DFT results

Within PET-MAD-S 1.6+D3(BJ) (machine-learned potential), Sc2MgTe4 (R-3m) is found to have a lowest Γ-point phonon frequency excluding acoustic modes (imaginary reported as negative) of 36.88 cm-1.
Mg4NiRh (Cmmm) (-2% biaxial strain in the (010) plane) was studied in PBEsol, where its lowest Γ-point phonon frequency excluding acoustic modes (imaginary reported as negative) equals 129.2 cm-1.
Within HSE06, Cu2Si (Immm) is found to have a lowest Γ-point phonon frequency excluding acoustic modes (imaginary reported as negative) of 122.8 cm-1.
Within LDA, dimanganese phosphide (Mn2P) (I4/mcm) (strained +3.6% in shear between [001] and [110]) is found to have a lowest Γ-point phonon frequency excluding acoustic modes (imaginary reported as negative) of 198.0 cm-1.
Within PBEsol, MgZn4Se2Te3 (R3m) (+2% uniaxial strain along [1-100]) is found to have a lowest Γ-point phonon frequency excluding acoustic modes (imaginary reported as negative) of 25.89 cm-1.
Ga4PAs2Sb (Pmm2) was studied in GFN1-xTB (tight binding), where its lowest Γ-point phonon frequency excluding acoustic modes (imaginary reported as negative) equals 38.24 cm-1.
Within PBEsol, NaCl-type chromium monocarbide (+1.6% biaxial (110) strain at constant perpendicular cell length) is found to have a lowest Γ-point phonon frequency excluding acoustic modes (imaginary reported as negative) of 444.8 cm-1.
Within PBEsol, fluorite-type In2Pt (-2.4% (111) biaxial strain) is found to have a lowest Γ-point phonon frequency excluding acoustic modes (imaginary reported as negative) of 136.8 cm-1.
Within HSE06, AgPdO2 (Pmmm) (-2% (001) biaxial strain) is found to have a lowest Γ-point phonon frequency excluding acoustic modes (imaginary reported as negative) of 120.0 cm-1.
CdIrSr2 (Cm) (+1.5% (001) biaxial strain) was studied in PBEsol, where its lowest Γ-point phonon frequency excluding acoustic modes (imaginary reported as negative) equals 78.68 cm-1.
In5P2As3 (Imm2) was studied in GFN1-xTB (tight binding), where its lowest Γ-point phonon frequency excluding acoustic modes (imaginary reported as negative) equals 21.79 cm-1.
Within PBEsol, Sc3Te2Se (P-3m1) is found to have a lowest Γ-point phonon frequency excluding acoustic modes (imaginary reported as negative) of 98.19 cm-1.
Within HSE06+D3(BJ), sulfuric acid (H2SO4) (C2/c) is found to have a lowest Γ-point phonon frequency excluding acoustic modes (imaginary reported as negative) of 50.12 cm-1.
Cu2SrSi (P63/mmc) was studied in PET-MAD-S 1.6 (machine-learned potential), where its lowest Γ-point phonon frequency excluding acoustic modes (imaginary reported as negative) equals 48.47 cm-1.
ZnAu2CaSr (Imm2) was studied in AM05, where its lowest Γ-point phonon frequency excluding acoustic modes (imaginary reported as negative) equals 54.99 cm-1.
SnK2Cl2I4 (C2/m) was studied in HSE06, where its lowest Γ-point phonon frequency excluding acoustic modes (imaginary reported as negative) equals -26.75 cm-1.